DFT (r2SCAN) run on cubic Zn4Zr in Fm-3m, no. 225 finished: incompressibility = 101 GPa
DFT (r2SCAN) run on orthorhombic MnS6Y3 in Cmc21, no. 36 finished: incompressibility = 68 GPa
DFT (r2SCAN) run on triclinic BaBiO5V in P-1, no. 2 finished: incompressibility = 32 GPa
DFT (r2SCAN) run on Mg2HfZr2 in I4/mmm finished: incompressibility = 68 GPa
DFT (r2SCAN) run on tetragonal CaRh2Sc in P4/mmm, no. 123 finished: incompressibility = 102 GPa
DFT (r2SCAN) run on hexagonal Ge4Ni6Y in P-6m2, no. 187 finished: incompressibility = 164 GPa
r²SCAN+U run on tetragonal AlCrO6Sb in P42nm, no. 102 finished: incompressibility = 235 GPa
r²SCAN+U run on BaSrVF6 in P-31c finished: incompressibility = 52 GPa
DFT (r2SCAN) run on monoclinic B5Be6CsNa2O15 in C2, no. 5 finished: incompressibility = 109 GPa
DFT (r2SCAN) run on MgMoPd6 in P4/mmm finished: incompressibility = 183 GPa
DFT (r2SCAN) run on tetragonal Pt2RhSc in P4/mmm, no. 123 finished: incompressibility = 216 GPa
DFT (r2SCAN) run on rhombohedral Co11Ga5Mn4 in R-3m, no. 166 finished: incompressibility = 183 GPa
DFT (r2SCAN) run on rhombohedral MgO24Rh3S6 in R3, no. 146 finished: incompressibility = 64 GPa
DFT (r2SCAN) run on orthorhombic CaGaIrSn in Cmc21, no. 36 finished: incompressibility = 78 GPa
DFT (r2SCAN) run on tetragonal CaGa6Pt in P4/mmm, no. 123 finished: incompressibility = 81 GPa
DFT (r2SCAN) run on trigonal F6ReTl2 in P-3m1, no. 164 finished: incompressibility = 34 GPa
DFT (r2SCAN) run on tetragonal AlSrZn3 in I4mm, no. 107 finished: incompressibility = 56 GPa
DFT (r2SCAN) run on monoclinic zirconium nitride fluoride in P21/c, no. 14 finished: incompressibility = 162 GPa
DFT (r2SCAN) run on monoclinic Au2Ga4La3 in C2/m, no. 12 finished: incompressibility = 74 GPa
DFT (r2SCAN) run on tetragonal Co4Ge7Zr4 in I4/mmm, no. 139 finished: incompressibility = 152 GPa
r²SCAN+U run on monoclinic CrF5Sr in C2/c, no. 15 finished: incompressibility = 70 GPa
DFT (r2SCAN) run on orthorhombic AgAl3Sc4 in Pmmm, no. 47 finished: incompressibility = 83 GPa
DFT (r2SCAN) run on tetragonal Hf2In in I4/mmm, no. 139 finished: incompressibility = 115 GPa
DFT (r2SCAN) run on Hf3GeAs2 in Immm finished: incompressibility = 130 GPa
r²SCAN+U+rVV10 run on orthorhombic vanadium oxydibromide in Immm, no. 71 finished: incompressibility = 46 GPa
DFT (r2SCAN) run on orthorhombic CuLa2S5Y in Pnma, no. 62 finished: incompressibility = 81 GPa
DFT (r2SCAN) run on trigonal Rh3ScZn2 in P-3m1, no. 164 finished: incompressibility = 177 GPa
r²SCAN+rVV10 run on triclinic C12H10ClFN2O2 in P-1, no. 2 finished: incompressibility = 12 GPa
DFT (r2SCAN) run on rhombohedral N8Sc3TaZr4 in R-3m, no. 166 finished: incompressibility = 255 GPa
DFT (r2SCAN) run on tetragonal GaLa2Rh4Sn3 in P-4m2, no. 115 finished: incompressibility = 120 GPa
DFT (r2SCAN) run on orthorhombic InMnS3Ti in Cmcm, no. 63 finished: incompressibility = 37 GPa
DFT (r2SCAN) run on triclinic Co4IrNi7 in P-1, no. 2 finished: incompressibility = 228 GPa